DFT results

HfV2SnS8 (Pm), sheet, 1 layer
functional: BEEF-vdW
cleavage energy: 0.2 J/m2

trigonal Co2AuCuSn4(10-10) surface (No. 164), 7.0 Å thin film
functional: SevenNet-0 (machine-learned potential)
γ_surf: 0.8 J/m2

monoclinic MnAsSe4 (No. 12), 2D sheet, 1L
functional: LDA
remark: doubtful: it includes the strain energy of another functional's geometry
formation energy from the elements: -0.1 eV per atom

CoMoP2 (P63/mmc)
functional: r²SCAN
unit cell dimension a: 3.293 Å
cell length c: 11.12 Å

trigonal Y3IrAl3SnGe (No. 143), neutral missing aluminum atom, 27-atom simulation cell
functional: HSE06
density of states within about 0.4 eV of the Fermi energy: 0.271 states/eV per atom

Hf4TiSSe9 (Cm), sheet, 2 layers
functional: LDA
remark: doubtful: the gap is so narrow that the bands may be crossed or inverted
calculated minimum vertical band gap: 0.107 eV

alpha-V2O5 (Pmmn), (100) surface, 5.3 Å film
functional: r²SCAN
electron affinity χ: 5.8 eV
experimental value: V2O5 (Pmmn): electron affinity = 6.46 eV

monoclinic ZrTiMo2C4(010) surface (No. 12), 4.6 Å thin film
functional: LDA
electron work function: 4.3 eV

trigonal FePd2O6 (No. 162), 2D sheet, 2L
functional: rVV10
magnetic moment per atom: 0.2 Bohr magnetons per atom

inverse trirutile WV2O6, palladium at the vanadium position, 1 of 8 replaced
functional: HSE06
density of states within about 0.4 eV of the Fermi energy: 0.027 states/eV per atom
near-EF spin polarization: 96.88 %
total magnetic moment per cell: 11 μB
largest local magnetic moment (spin contribution): 1.613 μB

tetragonal TiVPt6 (No. 123), nickel at the platinum position (next to 8 Pt and 4 V), 1 of 24 replaced
functional: MACE-MPA-0 (machine-learned potential)
energy of substitution: 0.4 eV

hexagonal Nb3GaC2 (No. 194), hafnium at the niobium position (3-fold site), 1 of 24 replaced
functional: PBEsol
energy of substitution: -0.4 eV